## LaPd6Si4 (space group P-6m2, #187), Ge_Si (9-fold site), 1-in-12 replacement
r²SCAN results
substitution energy E_sub: 0.48 eV

## InGa3As4 (space group P3m1, #156), Si_In, 1-in-4 replacement
PBEsol+D3 results
remark: doubtful: it includes the strain energy of another functional's geometry
substitution energy E_sub: 0.65 eV

## In2AlSb3 (space group Cmc21, #36), Mg_Al, 1-in-4 replacement
HSE results
remark: doubtful: it includes the strain energy of another functional's geometry
substitution energy E_sub: -0.79 eV

## BaSbGaS4 (space group P21/m), Zn substituting for Ga, 1 in 4
PET-OMat-S (machine-learned potential) results
substitution energy E_sub: 1.08 eV

## Ag2HgSnS4 (space group Pmn21), In substituting for Sn, 1 in 4
r²SCAN+D3(BJ)-ATM results
remark: doubtful: it includes the strain energy of another functional's geometry
substitution energy E_sub: 0.07 eV

## eta-Ti4Cu2O, In_Cu, 1-in-8 replacement
r²SCAN+D3(BJ) results
substitution energy E_sub: 0.83 eV

## columbium (space group Im-3m, #229), Ru_Nb, 1-in-32 replacement
HSE results
remark: doubtful: it includes the strain energy of another functional's geometry
substitution energy E_sub: -1.36 eV

## Zr2Pd9Ga (space group P4/mmm, #123), Ti_Zr, 1-in-4 replacement
optB88-vdW results
remark: doubtful: it includes the strain energy of another functional's geometry
substitution energy E_sub: 0.85 eV

## chalcopyrite silver indium disulfide (space group I-42d, #122), Re_In, 1-in-8 replacement
HSE results
substitution energy E_sub: 3.21 eV

## CsCl-type CoFe, Li_Fe, 1-in-16 replacement
r²SCAN results
substitution energy E_sub: 0.70 eV

## Ag2SnSTe2 (space group Cm, #8), Bi_Te, 1-in-12 replacement
r²SCAN results
remark: doubtful: it includes the strain energy of another functional's geometry
substitution energy E_sub: 1.25 eV

## Fr2WOCl5 (space group I4mm, #107), F_O, 1-in-4 replacement
r²SCAN+rVV10 results
substitution energy E_sub: 0.25 eV

## NbTe4 (space group C2/c), Pd substituting for Nb, 1 in 6
PET-OMat-S (machine-learned potential) results
substitution energy E_sub: 1.74 eV

## Nb2C (space group P-3m1), Sr substituting for Nb, 1 in 18
MACE-MPA-0 (machine-learned potential) results
substitution energy E_sub: 4.18 eV

## Ti8C4O3 (space group C2/m, #12), S_C (site 3 of 3), 1-in-8 replacement
PET-MAD-S 1.6 (machine-learned potential) results
substitution energy E_sub: 0.32 eV

## Ti4N3 (space group Cmmm, #65), Mo_Ti (5-fold site), 1-in-16 replacement
r²SCAN results
substitution energy E_sub: 2.63 eV

## dihafnium silicide (space group I4/mcm, #140), Ru_Hf, 1-in-16 replacement
r²SCAN+SOC results
remark: doubtful: it includes the strain energy of another functional's geometry
substitution energy E_sub: 0.94 eV

## Li2In2STe3 (space group C2), I substituting for Te (site 1 of 2), 1 in 12
WC results
remark: doubtful: it includes the strain energy of another functional's geometry
substitution energy E_sub: -0.02 eV

## Ba3Ta2O8 (space group R-3m), Ti substituting for Ta, 1 in 4
GGA-PBEsol results
substitution energy E_sub: 2.19 eV

## YIrSi3 (space group I4mm, #107), Ga_Si (5-fold site), 1-in-15 replacement
GGA-PBEsol results
substitution energy E_sub: 0.35 eV

## TaAu4 (space group C2/m), Ti substituting for Ta, 1 in 6
r²SCAN results
remark: doubtful: it includes the strain energy of another functional's geometry
substitution energy E_sub: -1.69 eV

## MgCu2SiSe4 (space group Pmn21, #31), Ag_Si, 1-in-4 replacement
r²SCAN results
substitution energy E_sub: 2.37 eV

## Pt5Ni3Si8 (space group Pm, #6), Ru_Ni (site 1 of 3), 1-in-6 replacement
GGA-PBEsol results
substitution energy E_sub: -0.40 eV

## Hf7TiC8 (space group P4/mmm, #123), P_C (site 1 of 4), 1-in-16 replacement
GGA-PBEsol results
substitution energy E_sub: 0.67 eV